Simulation summary

Crystal & System & Functional & Remark & ΔG of adsorption at 200 °C and a pressure of 10 Pa, harmonic adsorbate model [eV] & ΔG of adsorption at 300 °C and a pressure of 10 Pa, harmonic adsorbate model [eV] & ΔG of adsorption at 400 °C and a pressure of 10 Pa, harmonic adsorbate model [eV] \\
\hline
Ti(N(CH3)2)2Cl2 adsorbed on Si-terminated C54-TiSi2(111) & - & optB88-vdW//rev-vdW-DF2 & the same calculation in rev-vdW-DF2 missed its lab check on binding energies & -0.08 & 0.27 & 0.61 \\
adsorbed Br atom on the Si-terminated TiSi(210) surface (b < c < a) & - & r²SCAN+rVV10//rev-vdW-DF2 & the same calculation in rev-vdW-DF2 missed its lab check on binding energies & -2.31 & -2.11 & -1.91 \\
Al(CH3CH(CH2)CH3)2Cp adsorbed on Al-terminated θ-CuAl2(001) & - & r²SCAN+rVV10//rev-vdW-DF2 & the same calculation in rev-vdW-DF2 missed its lab check on binding energies & 0.19 & 0.50 & 0.82 \\
CH2CCH2 adsorbed on Ir(111) & - & optB88-vdW//rev-vdW-DF2 & the same calculation in rev-vdW-DF2 missed its lab check on binding energies & -1.14 & -0.87 & -0.60 \\
adsorbed acacH on Mo(111) & Hacac: acetylacetone (enol) & r²SCAN+rVV10//rev-vdW-DF2 & the same calculation in rev-vdW-DF2 missed its lab check on binding energies & -1.46 & -1.15 & -0.85 \\
adsorbed acacH on Co(0001) & Hacac: acetylacetone (enol) & rev-vdW-DF2 & this method missed its lab check on binding energies & 0.32 & 0.62 & 0.92 \\
Al(N(CH$_{3}$)$_{2}$)2Cl on Al/Ir-terminated IrAl(110) & - & RPBE//rev-vdW-DF2 & the same calculation in rev-vdW-DF2 missed its lab check on binding energies & 0.27 & 0.59 & 0.91 \\
Al(CH3CH(CH2)CH3)3 adsorbed on Al-terminated γ-TiAl(110) & - & rev-vdW-DF2 & this method missed its lab check on binding energies; some starts fell apart, so it may be short-lived & 0.44 & 0.75 & 1.06 \\
adsorbed BH$_{2}$OC(CF$_{3}$)(CHC(CF$_{3}$)(O)) on Rh(111) & - & rev-vdW-DF2 & this method missed its lab check on binding energies; a bond is so stretched that an adsorbate may be little more than its pieces; some starts fell apart, so it may be short-lived & -1.10 & -0.80 & -0.51 \\
Ru(EtCp)2 adsorbed on Ru(10-15) & - & optB88-vdW//rev-vdW-DF2 & the same calculation in rev-vdW-DF2 missed its lab check on binding energies & -1.72 & -1.44 & -1.17 \\
CO adsorbate on a Mo/Si-terminated (110) slab of tetragonal MoSi$_{2}$ & - & rev-vdW-DF2 & this method missed its lab check on binding energies & -0.89 & -0.66 & -0.44 \\
WI$_{3}$/t-WSi$_{2}$(112) (Si-terminated) & - & RPBE//rev-vdW-DF2 & the same calculation in rev-vdW-DF2 missed its lab check on binding energies & -2.92 & -2.62 & -2.33 \\
I adatom on the Si-terminated (111) surface of NiSi$_{2}$ & - & optB88-vdW//rev-vdW-DF2 & the same calculation in rev-vdW-DF2 missed its lab check on binding energies & -1.54 & -1.34 & -1.14 \\
RuF₃ adsorbed on CsCl-type RuSi(110) with Ru/Si termination & - & rev-vdW-DF2 & this method missed its lab check on binding energies & -2.41 & -2.10 & -1.79 \\
AlHBr$_{2}$* on Al-terminated Al$_{3}$Ti(110) & - & rev-vdW-DF2 & this method missed its lab check on binding energies & -0.79 & -0.52 & -0.26 \\
ring species C(CH$_{2}$)CHCHCHCH adsorbed on HfSi(210) with Si as the outermost layer (b axis shortest, a axis longest) & - & r²SCAN+rVV10//rev-vdW-DF2 & the same calculation in rev-vdW-DF2 missed its lab check on binding energies & -1.19 & -0.90 & -0.61 \\
CH3CH(CH3)NCHCHNC(CH2)CH3 adsorbed on Ni/Si-terminated NiSi(111) & - & rev-vdW-DF2 & this method missed its lab check on binding energies & -2.54 & -2.19 & -1.85 \\
CH$_{3}$OH(ads) on W(110) & - & optB88-vdW//rev-vdW-DF2 & the same calculation in rev-vdW-DF2 missed its lab check on binding energies & 0.27 & 0.50 & 0.73 \\
SiH$_{3}$OCH(CH$_{2}$N(CH$_{3}$)$_{2}$)(CH$_{3}$) adsorbed on the nickel-terminated (100) surface of δ-phase Ni$_{2}$Si (indexed with b < a < c) & - & r²SCAN+rVV10//rev-vdW-DF2 & the same calculation in rev-vdW-DF2 missed its lab check on binding energies; some starts fell apart, so it may be short-lived & -2.02 & -1.71 & -1.40 \\
ScCp2Cl adsorbed on Sc/Si-terminated ScSi(010) (axes c < a < b) & - & RPBE//rev-vdW-DF2 & the same calculation in rev-vdW-DF2 missed its lab check on binding energies & 0.75 & 1.04 & 1.33 \\
cyclic surface species cyclo[CH(CH$_{2}$CH$_{3}$)CH$_{2}$CH$_{2}$CH$_{2}$CH$_{2}$] on the mixed aluminum/cobalt-terminated CoAl(110) face & - & rev-vdW-DF2 & this method missed its lab check on binding energies & 0.52 & 0.79 & 1.05 \\
SiCl$_{3}$N(CH$_{3}$)$_{2}$(ads) on IrSi(011) (b < a < c setting) with outermost Si layer & - & optB88-vdW//rev-vdW-DF2 & the same calculation in rev-vdW-DF2 missed its lab check on binding energies & 0.34 & 0.63 & 0.92 \\
MoCl$_{3}$* on Si-terminated Mo$_{3}$Si(110) & - & RPBE//rev-vdW-DF2 & the same calculation in rev-vdW-DF2 missed its lab check on binding energies & -1.02 & -0.74 & -0.45 \\
Br adatom on the Si-terminated (110) surface of Mo$_{5}$Si$_{3}$ & - & r²SCAN+rVV10//rev-vdW-DF2 & the same calculation in rev-vdW-DF2 missed its lab check on binding energies & -2.55 & -2.35 & -2.14 \\
C$_{2}$H$_{4}$(ads) on Cu(111) & - & optB88-vdW//rev-vdW-DF2 & the same calculation in rev-vdW-DF2 missed its lab check on binding energies & 0.70 & 0.92 & 1.14 \\
CH3F adsorbed on Al/Ni-terminated NiAl(110) & - & optB88-vdW//rev-vdW-DF2 & the same calculation in rev-vdW-DF2 missed its lab check on binding energies & 0.73 & 0.92 & 1.12 \\
EtCpH adsorbed on Al-terminated RuAl(100) & EtCpH: 1-ethylcyclopentadiene & r²SCAN+rVV10//rev-vdW-DF2 & the same calculation in rev-vdW-DF2 missed its lab check on binding energies & 0.03 & 0.32 & 0.62 \\
Si-terminated NbSi$_{2}$(10$\bar{1}$2) slab with adsorbed cyclo[CH(SiI$_{3}$)CHCHCHCH] & - & optB88-vdW//rev-vdW-DF2 & the same calculation in rev-vdW-DF2 missed its lab check on binding energies & 0.08 & 0.41 & 0.74 \\
CpH adsorbed on Mo/N-terminated β-Mo2N(001) & - & rev-vdW-DF2 & this method missed its lab check on binding energies & -1.34 & -1.05 & -0.76 \\
CH$_{3}$I adsorbed on the Si/Ti termination of Ti$_{5}$Si$_{3}$(0001) & - & r²SCAN+rVV10//rev-vdW-DF2 & the same calculation in rev-vdW-DF2 missed its lab check on binding energies; run without spin, with rev-vdW-DF2's change with spin added; the program warned about an electronic state; some starts fell apart, so it may be short-lived & -0.19 & 0.02 & 0.24 \\
CH$_{3}$F adsorbed on the Al/Rh termination of RhAl(110) & - & rev-vdW-DF2 & this method missed its lab check on binding energies & 0.77 & 0.97 & 1.16 \\
SiHF$_{3}$(ads) on PtSi(011) (b < a < c setting) with outermost Si layer & - & rev-vdW-DF2 & this method missed its lab check on binding energies & 0.88 & 1.09 & 1.30 \\